First-principles data

wurtzite ZnO (0001) slab model (space group P63mc, 6 cation layers, no substrate), 2×2 supercell, 1 Cl⁻ adsorbed on the positive surface and as many H⁺ on the negative surface per 36 Å² cell by PBEsol on r2SCAN+rVV10 geometries (remark: not checked against measurements; unsure, as the film's gap is nearly or fully closed in r2SCAN+rVV10; sensitive to the arrangement of H) -> electron potential energy in vacuum outside the positive polar surface minus that outside the negative one -1.53 eV
wurtzite GaN (0001) slab model (space group P63mc, 6 cation layers, no substrate), 2×2 periodicity, ion pairs adsorbed at 1 per 35 Å², NH$_{2}$⁻ on the positive side and H⁺ on the negative side by PBEsol on r2SCAN+rVV10 geometries (remark: not checked against measurements; unsure, as the film's gap is nearly or fully closed in r2SCAN+rVV10; without spin, though a triplet is lower in r2SCAN+rVV10; it may have no barrier to the lower form; sensitive to the arrangement of H; only metastable) -> electron potential energy in vacuum outside the positive polar surface minus that outside the negative one -2.43 eV
self-supporting (101)-cut sheet of orthorhombic HfO$_{2}$ (polar space group Pmn2_1, No. 31) made up of 6 layers of cations, 3.4 × 5.1 × 3.8 Å indexing cell, 1 H$_{2}$O adsorbed per 26 Å² cell on both top and bottom faces, faces labelled by as-cut polarization by r2SCAN on r2SCAN+rVV10 geometries (remark: not checked against measurements; the film left that phase as it relaxed, and what it became depends on the search; sensitive to the arrangement of H) -> electron potential energy in vacuum outside the positive polar surface minus that outside the negative one -0.33 eV
a free-standing (011) film of 8 cation layers cut from polar orthorhombic (Pca21) Hf0.5Zr0.5O2, polar axis c, Hf and Zr in alternate planes, at -3% biaxial strain, bare by LDA on r2SCAN+rVV10 geometries (remark: not checked against measurements; it may have no barrier to the lower form; only metastable) -> electron potential energy in vacuum outside the positive polar surface minus that outside the negative one -1.22 eV
isolated slab with 8 metal-atom layers built from bulk ferroelectric Pca21 ZrO$_{2}$ in the (101) orientation, top and bottom surfaces each with 3 adsorbed NH$_{3}$ per 37 Å² cell, polar direction c by r2SCAN on r2SCAN+rVV10 geometries (remark: not checked against measurements; it may have no barrier to the lower form; sensitive to the arrangement of H; only metastable) -> electron potential energy in vacuum outside the positive polar surface minus that outside the negative one -1.20 eV